Relaxed structures from a DFT study of the aqueous equilibrium [VO2(C3H4O4)(H2O)3]⁺ ⇌ [VO(C3H2O4)(OH)(H2O)2] + H2O + H⁺; ligand, in any protonation state: malonate

They can include metastable forms and fragments. Learned potentials proposed many of the starting structures.

A dissolved species (3 C, 7 H, 8 O and 1 V atoms, singlet), relaxed in B3LYP-D4 in a continuum of water:
19
pbc="F F F"
V -0.847 1.937 -0.519
O 2.137 -2.534 1.521
C 1.323 -1.542 1.18
O 1.544 -0.385 1.499
C 0.127 -2.052 0.405
C -0.516 -1.034 -0.514
O -0.895 0.064 0.055
O -0.678 -1.269 -1.718
H 0.405 -2.955 -0.152
H -0.624 -2.343 1.162
O 0.233 1.979 1.245
O -1.81 1.1 -2.157
O 0.264 2.695 -1.4
O -2 2.972 -0.098
H 2.876 -2.189 2.06
H 0.881 2.697 1.335
H 0.718 1.118 1.362
H -1.675 1.57 -2.996
H -1.462 0.171 -2.27

A dissolved species (3 C, 9 H, 9 O and 1 V atoms, singlet), relaxed in B3LYP-D4 in a continuum of water:
22
pbc="F F F"
V -1.735 0.848 -0.741
O 0.909 -2.39 0.351
C 2.174 -2.006 0.429
O 3.026 -2.75 0.886
C 2.53 -0.629 -0.107
C 1.413 0.381 -0.313
O 0.224 -0.077 -0.438
O 1.701 1.594 -0.382
H 3.317 -0.194 0.524
H 2.989 -0.794 -1.099
O -2.357 -1.102 -0.371
O -1.372 0.795 1.517
O -1.701 0.622 -2.331
O -3.139 1.557 -0.405
O -0.647 2.563 -0.668
H 0.371 -1.618 -0.005
H -2.372 -1.374 0.562
H -1.867 -1.793 -0.85
H -2.158 0.747 2.085
H -0.755 0.125 1.852
H -0.896 3.16 0.058
H 0.343 2.336 -0.554

A dissolved species (3 C, 5 H, 7 O and 1 V atoms, singlet), relaxed in B3LYP-D4 in a continuum of water:
16
pbc="F F F"
V -0.358 -1.388 -0.51
O -1.155 0.181 0.312
C -0.781 1.378 0.649
O -1.549 2.209 1.121
C 0.677 1.75 0.399
C 1.645 0.617 0.488
O 1.379 -0.554 0.182
O 2.84 0.943 0.899
H 0.735 2.12 -0.643
H 0.987 2.573 1.054
O -2.332 -1.631 -1.119
O 0.195 -1.575 -2.009
O -0.207 -2.756 0.318
H 3.438 0.166 0.893
H -3.001 -1.589 -0.413
H -2.512 -2.445 -1.621

A dissolved species (3 C, 5 H, 7 O and 1 V atoms, singlet), relaxed in B3LYP-D4 in a continuum of water:
16
pbc="F F F"
V 0.876 0.785 -0.355
O -0.404 0.278 0.942
C -1.028 -0.851 1.213
O -1.807 -0.933 2.149
C -0.707 -2.039 0.33
C -0.451 -1.73 -1.129
O 0.187 -0.606 -1.391
O -0.786 -2.488 -2.025
H -1.491 -2.799 0.422
H 0.233 -2.471 0.723
O 2.285 0.252 0.069
O 1.14 1.906 -1.694
O 0.767 2.477 0.856
H 0.382 2.408 -2.053
H 0.754 3.349 0.426
H 0.051 2.463 1.516

A dissolved species (3 C, 7 H, 8 O and 1 V atoms, singlet), relaxed in B3LYP-D4 in a continuum of water:
19
pbc="F F F"
V 0.452 -0.135 1.073
O -1.03 0.539 0.023
C -1.058 1.344 -1.005
O -2.115 1.71 -1.51
C 0.277 1.841 -1.534
C 1.411 0.838 -1.523
O 1.483 0.041 -0.477
O 2.238 0.778 -2.42
H 0.155 2.256 -2.54
H 0.587 2.662 -0.86
O 0.865 1.147 1.874
O 1.391 -1.403 1.897
O -1.177 -0.686 2.26
O -0.285 -2.155 -0.071
H 1.216 -2.306 1.571
H -1.197 -1.613 2.556
H -2.038 -0.503 1.844
H -1.248 -2.179 -0.187
H 0.073 -2.176 -0.973

A dissolved species (3 C, 7 H, 8 O and 1 V atoms, singlet), relaxed in B3LYP-D4 in a continuum of water:
19
pbc="F F F"
V 0.417 -0.173 0.947
O -1.058 0.444 -0.179
C -1.057 1.247 -1.206
O -2.096 1.592 -1.762
C 0.29 1.775 -1.676
C 1.444 0.797 -1.62
O 1.487 -0.002 -0.573
O 2.308 0.754 -2.483
H 0.203 2.192 -2.684
H 0.553 2.599 -0.986
O 0.775 1.147 1.708
O 1.32 -1.435 1.825
O -1.244 -0.624 2.158
O -0.296 -2.149 -0.137
H 1.825 -1.15 2.608
H -2.086 -0.447 1.702
H -1.281 -1.55 2.453
H -0.32 -2.938 0.426
H -1.184 -2.08 -0.521

A dissolved species with 12 outer waters (3 C, 31 H, 20 O and 1 V atoms, singlet), relaxed in B3LYP-D4 in a continuum of water:
55
pbc="F F F"
V 0.341 1.115 0.637
O -1.081 1.611 -0.647
C -1.043 2.331 -1.717
O -2.068 2.668 -2.322
C 0.319 2.786 -2.21
C 1.433 1.781 -2.025
O 1.463 1.111 -0.911
O 2.294 1.615 -2.893
H 0.263 3.102 -3.256
H 0.589 3.668 -1.598
O 0.658 2.547 1.198
O 1.387 0.057 1.601
O -1.228 0.81 1.889
O -0.328 -0.933 -0.192
H 1.824 0.478 2.42
H -2.103 1.276 1.662
H -1.466 -0.143 2.119
H -0.244 -1.648 0.469
H -1.235 -1 -0.583
O -2.662 -1.076 -1.576
H -3.064 -1.956 -1.641
H -2.157 -0.948 -2.422
O -1.929 -1.636 2.563
H -1.12 -2.175 2.403
H -2.095 -1.693 3.517
O -3.495 1.956 1.362
H -3.802 1.671 0.457
H -4.187 1.665 1.975
O -4.169 1.241 -1.166
H -3.758 0.355 -1.286
H -3.52 1.835 -1.61
O -0.966 -0.622 -3.658
H -0.193 -1.144 -3.333
H -1.166 -0.976 -4.537
O 0.542 -2.643 1.913
H 1.022 -1.793 1.987
H 1.05 -3.154 1.237
O 3.569 -1.354 0.31
H 3.611 -1.075 -0.632
H 2.841 -0.83 0.699
O 2.302 1.19 3.746
H 1.413 1.45 4.103
H 2.656 0.541 4.374
O 1.026 -2.028 -2.339
H 1.921 -1.632 -2.438
H 0.645 -1.595 -1.54
O 3.529 -0.777 -2.416
H 3.216 0.136 -2.63
H 4.245 -0.974 -3.038
O -0.261 1.891 4.335
H -0.671 1.516 3.525
H -0.691 1.43 5.072
O 2.129 -3.684 -0.101
H 1.675 -3.417 -0.923
H 2.74 -2.925 0.064

A dissolved species with 12 outer waters (3 C, 31 H, 20 O and 1 V atoms, singlet), relaxed in B3LYP-D4 in a continuum of water:
55
pbc="F F F"
V 0.547 -0.164 -0.824
O -0.917 0.375 -2.033
C -0.844 0.999 -3.164
O -1.85 1.342 -3.795
C 0.537 1.33 -3.702
C 1.557 0.22 -3.55
O 1.546 -0.437 -2.416
O 2.365 -0.043 -4.432
H 0.474 1.644 -4.748
H 0.911 2.182 -3.104
O 1.088 1.262 -0.41
O 1.498 -1.222 0.196
O -1.005 -0.195 0.492
O -0.43 -2.236 -1.517
H 1.333 -2.221 0.283
H -1.715 -0.886 0.306
H -0.71 -0.298 1.46
H 0.002 -2.997 -1.09
H -1.364 -2.274 -1.22
O -0.534 3.688 -0.077
H 0.094 2.998 -0.358
H -1.376 3.192 0.041
O 1.19 -3.794 0.39
H 2.106 -3.996 0.729
H 0.587 -4.036 1.11
O -0.138 -0.347 2.927
H -0.795 -0.053 3.577
H 0.531 0.385 2.875
O -4.381 0.369 -3.442
H -3.452 0.691 -3.546
H -4.392 -0.504 -3.863
O 3.738 -4.018 1.262
H 3.833 -4.403 2.146
H 3.93 -3.051 1.374
O 3.887 0.324 3.542
H 3.575 -0.143 4.332
H 3.111 0.85 3.235
O -4.585 0.117 -0.722
H -4.035 0.853 -0.376
H -4.553 0.218 -1.706
O 1.7 1.6 2.455
H 1.279 2.492 2.559
H 1.73 1.463 1.491
O 0.45 4.025 2.484
H 0.043 3.963 1.583
H -0.3 4.07 3.096
O -2.732 1.996 0.365
H -3.044 2.189 1.263
H -2.098 1.251 0.471
O -2.881 -1.873 -0.238
H -3.247 -2.491 0.413
H -3.596 -1.195 -0.426
O 4.074 -1.3 1.289
H 3.199 -1.13 0.882
H 4.055 -0.783 2.129

A dissolved species with 12 outer waters (3 C, 31 H, 20 O and 1 V atoms, singlet), relaxed in B3LYP-D4 in a continuum of water:
55
pbc="F F F"
V -1.762 -0.804 0.127
O 2.495 -3.756 1.205
C 1.273 -3.401 1.483
O 0.984 -2.414 2.164
C 0.217 -4.322 0.888
C -0.695 -3.553 -0.054
O -1.456 -2.676 0.531
O -0.69 -3.744 -1.272
H 0.692 -5.155 0.361
H -0.395 -4.702 1.721
O -1.125 -0.68 2.054
O -2.365 -1.609 -1.657
O -0.623 0.147 -0.507
O -3.121 0.041 0.36
H 3.22 -3.073 1.534
H -0.857 0.243 2.349
H -0.369 -1.303 2.193
H -2.352 -0.978 -2.439
H -1.81 -2.399 -1.864
O 2.717 -0.551 3.409
H 2.042 -1.169 3.061
H 2.542 0.299 2.932
O -4.292 1.496 -1.863
H -3.799 1.037 -2.576
H -4.021 1.016 -1.056
O -2.639 3.637 -1.494
H -2.972 4.483 -1.827
H -3.343 2.964 -1.685
O -2.436 0.211 -3.559
H -2.377 -0.011 -4.501
H -1.735 0.887 -3.374
O 2.173 1.761 2.015
H 1.216 1.873 2.208
H 2.201 1.432 1.085
O -0.547 1.82 2.653
H -0.716 2.08 3.571
H -1.239 2.282 2.105
O 1.998 2.665 -2.469
H 1.019 2.561 -2.564
H 2.123 3.548 -2.09
O -2.586 2.748 1.164
H -2.51 3.217 0.304
H -2.883 1.852 0.909
O 4.317 -2.114 1.836
H 4.423 -1.627 0.978
H 3.888 -1.464 2.448
O -0.669 2.025 -2.542
H -0.604 1.423 -1.768
H -1.297 2.724 -2.242
O 2.172 0.704 -0.547
H 2.171 1.421 -1.229
H 1.262 0.347 -0.561
O 4.406 -0.873 -0.583
H 5.141 -0.255 -0.715
H 3.591 -0.311 -0.607

A dissolved species with 12 outer waters (3 C, 31 H, 20 O and 1 V atoms, singlet), relaxed in B3LYP-D4 in a continuum of water:
55
pbc="F F F"
V -0.282 0.447 -1.717
O 2.271 -3.924 0.816
C 1.862 -2.938 0.051
O 2.041 -1.759 0.341
C 1.184 -3.428 -1.214
C 0.621 -2.334 -2.097
O -0.145 -1.483 -1.48
O 0.854 -2.285 -3.309
H 1.897 -4.047 -1.777
H 0.354 -4.087 -0.911
O 0.296 0.305 0.217
O -0.903 -0.159 -3.561
O 0.941 1.371 -2.226
O -1.578 1.371 -1.425
H 2.662 -3.561 1.691
H 0.664 1.145 0.637
H 0.96 -0.422 0.314
H -0.934 0.556 -4.28
H -0.317 -0.893 -3.858
O 0.86 -1.572 3.687
H 0.57 -1.8 4.584
H 0.789 -0.578 3.638
O 3.131 -2.942 3.052
H 2.35 -2.405 3.346
H 3.267 -3.607 3.745
O 1.094 2.567 1.258
H 0.206 2.978 1.114
H 1.686 2.927 0.555
O 0.229 3.618 -3.784
H 0.563 2.932 -3.169
H 1.023 4.011 -4.177
O 2.645 3.225 -0.911
H 2.124 2.615 -1.472
H 2.485 4.104 -1.288
O 0.525 1.099 3.62
H 0.946 1.586 2.884
H -0.44 1.214 3.447
O -3.033 -0.852 1.907
H -2.29 -1.499 1.842
H -3.311 -0.658 0.981
O -1.056 1.759 -5.313
H -0.56 1.583 -6.128
H -0.577 2.504 -4.867
O -2.128 1.447 2.929
H -2.76 1.731 3.606
H -2.485 0.586 2.567
O -1.548 3.192 0.85
H -1.646 2.656 0.04
H -1.837 2.594 1.579
O -0.914 -2.623 1.839
H -1.171 -3.496 2.171
H -0.273 -2.278 2.505
O -3.858 -0.095 -0.627
H -3.091 0.42 -0.958
H -3.964 -0.817 -1.265
